DFT results

[r2SCAN+rVV10] UI4Br (No. 2): nearest neighbours (U–Br) = 2.62 Å, nearest neighbours (U–I) = 2.86 Å
[r2SCAN + SOC] BaCu4Se3 (No. 63): valence spin splitting = 0.00 meV, valence spin splitting coefficient α = 0.00 eV Å, conduction spin splitting = 0.00 meV, conduction spin splitting coefficient α = 0.00 eV Å
[hybrid DFT (HSE06)] CsAgInBr6 (C2): calculated least direct gap = 1.28 eV
[DFT (r2SCAN)] ordered Ta0.5Nb0.5O2 (No. 12): shear modulus = 63.8 GPa, Young's modulus = 172 GPa, Poisson ratio = 0.35, density = 6.90 g/cm³, hydrostatic bulk modulus = 186 GPa, universal anisotropy index = 0.79
[r2SCAN+rVV10] NaTlAl2Cl8 (No. 148): electron mass (in the ab plane) = 1.7 m_e, electron mass (along c) = 4.3 m_e
[r2SCAN+rVV10] Ruddlesden-Popper Ba3Zr2S7 (No. 139): electrons per atom (filled shells, Ba 5p) = 6.0, band centre from the valence band top (filled shells, Ba 5p) = -12.49 eV, electrons per atom (filled shells, Zr 4d) = 2.7, electrons per atom (filled shells, S 3p) = 5.0, band centre from the valence band top (filled shells, S 3p) = -2.06 eV
[DFT (r2SCAN)] Sc6Ni2Pt (No. 71): plasma frequency = 1.65 eV, rms Fermi velocity = 1.42 ×10⁵ m/s, resistivity times mean free path = 28.8 ×10⁻¹⁶ Ω m², lowest plasma frequency = 1.41 eV, highest plasma frequency = 1.77 eV, resistivity times mean free path along best axis = 25.5 ×10⁻¹⁶ Ω m²
[r2SCAN+rVV10 shifted to the HSE06 gap] C16H12Br2CuN8 (P-1): refractive index at 589 nm (at 9° from a) = 1.70, refractive index at 589 nm (nearly perpendicular to the ab plane) = 1.92, refractive index at 589 nm (at 15° from b) = 2.03
[DFT (r2SCAN)] Hf3Co (No. 44): sizes of spin moments (with spin-orbit coupling, Co) = 0.81 μB, net spin moment (with spin-orbit coupling) = 0.66 μB per formula unit
[DFT (r2SCAN)] CaZn2Ga2 (No. 139): mean Bader charge (Ca) = 1.39 e, mean Bader charge (Zn) = -0.44 e, mean Bader charge (Ga) = -0.26 e
[r2SCAN+rVV10] ErTmH2I4 (No. 187): nearest neighbours (Er–H) = 2.27 Å, nearest neighbours (Tm–H) = 2.27 Å, nearest neighbours (Tm–I) = 3.08 Å, nearest neighbours (Er–I) = 3.09 Å
[DFT (r2SCAN)] YHf2Ru3 (P4/mmm): mean interband ε2 from 800 to 2500 nm = 17
[r2SCAN+U] K3Zn2NiF9 (No. 164): hole mass (in the ab plane) = 1.2 m_e, hole mass (along c) = 1.2 m_e
[r2SCAN+rVV10] PdCrTe6 (No. 2): net magnetic moment = 0.00 μB/atom
[DFT (r2SCAN)] Ce2PaO6 (No. 164): volume = 13.7 Å³/atom
[DFT (r2SCAN)] BaPd2Si2 (No. 63): elastic constant (C44) = 30.8 GPa, elastic constant (C55) = 6.2 GPa, elastic constant (C66) = 69.2 GPa
[DFT (r2SCAN)] KAs2 (No. 12): r2SCAN gap without the coupling = 0.78 eV
[DFT (r2SCAN)] Li3ErSc2Se6 (No. 12): formation energy = -1.87 eV/atom
[r2SCAN+U] K4CdNp3O12 (No. 229): electrons per atom (filled shells, K 3p) = 6.0, band centre from the valence band top (filled shells, K 3p) = -11.85 eV, electrons per atom (filled shells, Cd 4d) = 9.9, band centre from the valence band top (filled shells, Cd 4d) = -6.72 eV, electrons per atom (filled shells, Np 6d) = 1.7, band centre from the valence band top (filled shells, Np 6d) = -3.18 eV
[DFT (r2SCAN)] LiPuAs2 (No. 6): states at the Fermi level per eV per atom of its element (Pu 6d) = 0.046, states at the Fermi level per eV per atom of its element (Pu 5f) = 0.31, states at the Fermi level per eV per atom of its element (As 4s) = 0.004, states at the Fermi level per eV per atom of its element (As 4p) = 0.059
[DFT (r2SCAN)] K2BaPb3O8 (No. 160): electron mass (in the ab plane) = 0.37 m_e, electron mass (along c) = 0.66 m_e
[DFT (r2SCAN)] Ni7InSb2 (I4/mmm), 121Sb Mössbauer spectrum: isomer shift against InSb (Sb) = 2.19 mm/s, quadrupole coupling (Sb) = 3.41 mm/s, field gradient Vzz (Sb) = -7.78 ×10²¹ V/m², field gradient's asymmetry (Sb) = 0.00
[hybrid DFT (HSE06)] Na2FeNiAs2 (P-4m2): calculated band gap = 0.06 eV
[DFT (r2SCAN)] Mg3Au4Zn4 (No. 71): permittivity at 633 nm (ε1) = -24, permittivity at 633 nm (ε2) = 16